Computed values

* (001) scheelite-type BaWO$_{4}$ surface in No. 88, thickness t = 9.7 Å: DFT-PBE average distance from each atom to its closest neighbor 1.961 Å, slab thickness between the outermost nuclei 8.309 Å, shortest interatomic distance 1.787 Å
* CuMgS2 in C2/m: MACE-MPA-0 (machine-learned potential) volume 18 Å³ per atom